Computed values

Task: estimate the DFT (r2SCAN) result for the (20-21) surface of LiSi2N3 (P61) (remark: may be polar).
Answer: surface formation energy 2.6 J m-2

Q: What does DFT (r2SCAN) give for MoSr$_2$O$_5$ (C2/m, no. 12)?
A: The formation energy from the elements is -2.8 eV per atom.

Q: What does r²SCAN+rVV10 give for ScS2 (C2/c)?
A: The theoretical density is 2.80 g/cc, the energy relative to competing phases is 40 meV per atom and the cohesive energy per atom is 5.26 eV per atom.

Q: What does r²SCAN+rVV10 give for SnPt$_2$ (I4/mmm, no. 139)?
A: The volume per atom is 19 Å^3/atom.

Q: What does DFT (r2SCAN) give for the (110) surface of LiBO2 (I-42d)?
A: The surface formation energy is 0.9 J m-2.

Q: What does DFT (r2SCAN) give for Mn$_3$V$_2$ (C2/m, no. 12)?
A: The volume per atom is 14 Å^3/atom.

Q: What does hybrid DFT (HSE06) give for BaV3O8 (P21/m)?
A: The magnetization M is 0.0 μB per atom.

Q: What does DFT (r2SCAN) give for ThCr2Si2-type Pd$_2$BaAs$_2$?
A: The theoretical density is 7.80 g/cc, the energy relative to competing phases is 25 meV per atom, the cohesive energy per atom is 4.02 eV per atom and the N(E$_F$) is 0.42 per eV per atom.